DFT results

Crystal & Space group & System & Theory & Remark & Result \\
\hline
Hf₂CuAl & No. 47 & - & hybrid DFT (HSE06) & - & calculated band gap 0.00 eV \\
LaPdMnGe₂ & No. 119 & +2% biaxial strain in the (110) plane & SevenNet-0 (machine-learned potential) & without LO-TO splitting & highest zone-center phonon 175 cm-1 \\
YScV₂O₈ & No. 82 & -0.75% biaxial strain in the (001) plane & DFT (r2SCAN) & - & calculated smallest direct gap 2.950 eV \\
AgCuHgSnS₄ & No. 82 & - & MACE-MPA-0 (machine-learned potential) & - & formation energy -0.27 eV/atom \\
Al₄Ga & No. 87 & - & hybrid DFT (HSE06) & - & lowest optical phonon at the zone centre (negative if imaginary) 133.3 cm⁻¹ \\
Y3SbSe2 & Immm & - & DFT-PBEsol & - & density of states within about 0.2 eV of the Fermi level 0.425 states/eV per atom; shear modulus (Hill average) 41.00 GPa; Young's modulus (Hill average) 104.6 GPa; Poisson's ratio (Hill average) 0.276; longitudinal speed of sound in a polycrystal 4.674 km/s; transverse speed of sound in a polycrystal 2.600 km/s \\
Sc₃VO₄Br₄ & No. 42 & at 3 GPa & vdW-DF2 & - & largest spin moment on one atom 1.800 μB \\
AgSn₂ & No. 194 & - & DFT (r2SCAN) & - & calculated band gap 0.00 eV \\
In₂Ga₂PSb₃ & No. 156 & -0.8% uniaxial strain along [0001] & DFT (r2SCAN) & - & energy relative to the unstrained cell 0.623 meV/atom; uniaxial stress, positive in tension -0.840 GPa \\
Zr₄Cu & No. 139 & - & DFT-PBEsol & - & density of states within about 0.2 eV of the Fermi level 0.787 states/eV per atom; shear modulus (Hill average) 41.99 GPa; Young's modulus (Hill average) 111.5 GPa; elastic constant C11 170.2 GPa; elastic constant C12 60.06 GPa; elastic constant C13 92.42 GPa \\
TiPdGe & No. 189 & +3.6% biaxial strain in the (0001) plane & hybrid DFT (HSE06) & without LO-TO splitting & highest zone-center phonon 250 cm-1 \\
LuIn₂Al & No. 123 & - & SCAN & - & density of states within about 0.2 eV of the Fermi level 0.414 states/eV per atom \\
CdHgC₄N₄Se₄ & No. 82 & - & DFT-PBEsol & - & formation energy 0.31 eV/atom \\
Sn2Ge3SeTe4 & R3m & - & revPBE0+SOC & - & calculated band gap 0.91 eV \\
ZnPtSn & No. 216 & - & DFT (r2SCAN) & - & density 10.74 g/cm³; mean distance to the nearest neighbour 2.670 Å; lattice constant a 6.166 Å; mean distance from the Zn site to its 4 nearest neighbours 2.670 Å \\
InGa₂Al₃As₄Sb₂ & No. 8 & +3% uniaxial strain along [100] & PET-OMAD-S (machine-learned potential) & - & lowest optical phonon at the zone centre (negative if imaginary) 41.30 cm⁻¹ \\